First-principles data

W₅VN₆ [P3m1]
functional: r2SCAN
remark: doubtful: the cell is unstable against strain in DFT
K0: 307 GPa

beta-zinc pyrovanadate, shear strain of +5.4% between the [010] and [100] directions
functional: GLLB-SC
remark: doubtful: the cells may differ in a second way, such as a distortion that only some of them made, so their differences needn't come from the stated change
effective mass of electrons: 2.34 mₑ

Sr₂Ca₂AsBiO [I4mm]
functional: r2SCAN
median photon energy hν for optical transitions: 4.117 eV

Al2B2N3P [R3m]
functional: rev-vdW-DF2
E_form: -0.72 eV/atom

C₃₄H₂₈N₄ [C2/m]
functional: HSE06+D3(BJ)
remark: without LO-TO splitting
top zone-centre optical mode: 3251 cm^-1

MnI2 [C2/m]
functional: rVV10
remark: doubtful
effective mass of electrons: 1.42 mₑ

InGaAl₅Sb₇ [R3m]
functional: PBEsol
volume: 29.8 Å^3/atom

Y₄PSe₂Te [P2/m]
functional: mBEEF
R at 589 nm: 33.06 %
real refractive index (589 nm): 1.339
optical constant k at λ = 589 nm: 1.591
real refractive index (193 nm): 2.059
optical constant k at λ = 193 nm: 1.872

sodium hexafluoroiridate(IV) [P3̄1m], under 5 GPa pressure
functional: r2SCAN
volume change: -7.761 %

CuIn₃Sb₂Se₂ [P4̄m2]
functional: PET-OMAD-S (machine-learned potential)
elastic constant C44: 24.81 GPa
isotropic Poisson ratio (VRH): 0.336
polycrystalline longitudinal sound velocity: 3.548 km/s
polycrystalline transverse sound velocity: 1.765 km/s
θD^el: 192.0 K

Ga4AlBAs6 [P3m1]
functional: HSE06
computed bandgap: 0.72 eV

nickel ditelluride [P6₃/mmc]
functional: PBEsol+DMFT
largest long-lived d-shell local moment in the paramagnetic state: 0.067 Bohr magnetons
max. d-shell μ_inst: 0.991 Bohr magnetons
quasiparticle mass enhancement: 1.182

SnZn₃ [Pm3̄m]
functional: SevenNet-0 (machine-learned potential)
remark: without LO-TO splitting
top zone-centre optical mode: 108 cm^-1

InSbTe₄ [P1̄]
functional: SevenNet-l3i5 (machine-learned potential)
softest optical mode frequency at q = 0 (negative if unstable): 11.26 cm^-1

CsAgC₂ [P4₂/mmc]
functional: PET-OMAD-S (machine-learned potential)
G_Hill: 10.03 GPa
Hill-averaged Young's modulus: 26.64 GPa
elastic constant C11: 140.2 GPa
elastic constant C12: 5.74 GPa
elastic constant C13: 8.33 GPa
elastic constant C33: 14.52 GPa

W₈Zn [I4/mmm]
functional: PET-OMat-S (machine-learned potential)
volume: 16.0 Å^3/atom

V₃Mn₄Si [R3̄m], uniaxial [11̄00] strain of +2%, laterally clamped
functional: PBEsol
remark: doubtful
energy difference ΔE with respect to the unstrained lattice: 5.450 meV/atom

ScRh₄In₃ [Pmmm], uniaxial [010] strain of +3%
functional: r2SCAN
maximum first-shell Rh–neighbour separation r_max: 3.297 Å
average transverse strain: -0.952 %

Cu₂SiSe₃ [P2₁/c], +1.5% biaxial strain parallel to (001)
functional: HSE06
remark: doubtful: the k-points may have missed a band edge, or a crossing of bands
computed bandgap: 1.97 eV

Ti₂ReGa₂ [P4/mbm]
functional: r2SCAN
near-Fermi-level density of states (DOS, window half-width ≈ 0.2 eV): 0.354 states/eV per atom

FeCu2Al4 [R3m]
functional: optB88-vdW
near-Fermi-level density of states (DOS, window half-width ≈ 0.4 eV): 0.409 states/eV per atom

Ti₅Pb [Cmmm], +0.5% biaxial strain parallel to (001)
functional: r2SCAN
maximum first-shell Ti–neighbour separation r_max: 3.113 Å
ε⊥ (normal to the (001) plane): -0.663 %

ordered In₀.₆Al₀.₂Ga₀.₂P₀.₄As₀.₆ [Pm], uniaxial [001] strain of -1.6%
functional: r2SCAN
volume: 24.9 Å^3/atom

Ba₂CuBr₆ [I4/mmm]
functional: SevenNet-0 (machine-learned potential)
remark: without LO-TO splitting
top zone-centre optical mode: 244 cm^-1

δ-vanadium oxyphosphate, uniaxial [001] strain of +1%
functional: HSE06
computed bandgap: 3.40 eV

ordered Ag₂ZnSn₀.₅Si₀.₅O₄ [P1]
functional: HSE06
E_form: -1.24 eV/atom

C₆H₈O₄ [P1], under 1 GPa pressure
functional: r2SCAN
computed lowest direct band-gap energy E_dir: 3.596 eV

Na₂ScCrSe₄ [P2/m], 120° spin-spiral state
functional: AM05
computed bandgap: 0.80 eV

FeCo3Pd4Ni6 [Pm]
functional: PBEsol
computed bandgap: 0.00 eV

Ga₄Al₂PSb₅ [P3m1], uniaxial [11̄00] strain of +1.5%
functional: PBEsol
energy difference ΔE with respect to the unstrained lattice: 1.363 meV/atom
uniaxial stress (tension positive): 1.212 GPa

Pd₃Cu₃Sn₂ [Pmmm], same cell size and shape as Ni₃Cu₃Sn₂
functional: PET-OMat-S (machine-learned potential)
G_Hill: 57.96 GPa
Hill-averaged Young's modulus: 161.6 GPa
isotropic Poisson ratio (VRH): 0.394
polycrystalline longitudinal sound velocity: 5.383 km/s
polycrystalline transverse sound velocity: 2.251 km/s
θD^el: 317.9 K

Lu₂ScAlO₆ [C2/m], uniaxial [010] strain of +3%, laterally clamped
functional: N12
direction-averaged hole mass mh (harmonic mean): 1.344 mₑ